O6 Pb1 Sr1 Ti2 in P4/mmm by G0W0 with spin-orbit coupling => calculated energy gap 2.99 eV [expt.: Pb0.5Sr0.5TiO3 (alloy): optical gap = 3.55 eV (film)]
GdVO4 in I41/amd by r²SCAN => calculated energy gap 3.37 eV
Ge1 Sc1 Te4 in P-1 by HSE06 => calculated energy gap 0.40 eV
scheelite-type BaMoO4 by B3LYP => calculated energy gap 5.94 eV [expt.: optical gap = 4.5 eV (scheelite, powder, ball-milled 5 h at 500 rpm, crystallite size 24 nm, UV-Vis absorption)]
Mg2OsH6 in Fm-3m by DD-r²SCANH with spin-orbit coupling => calculated energy gap 5.26 eV
Ni2FeSbO6 in R3 by HSE06 => calculated energy gap 3.30 eV
Ba1 Dy4 O8 Sr1 in Pmc21 by HSE06 (remark: 4f levels left out) => calculated energy gap 4.90 eV
Ca2 O4 Sn1 in Pbam by DD-r²SCANH with spin-orbit coupling => calculated energy gap 5.74 eV [expt.: band gap = 5.05 eV]
As1 La1 Te1 in Pnma by r²SCAN+rVV10 => calculated energy gap 0.21 eV
Li3SbO4 in P2/c by DD-RSH-CAM with spin-orbit coupling => calculated energy gap 7.06 eV
Cs1 Gd1 O3 Zn1 in Cmcm by HSE06 => calculated energy gap 4.38 eV
LiTlPbO4 in Imma by HSE06 => calculated energy gap 2.04 eV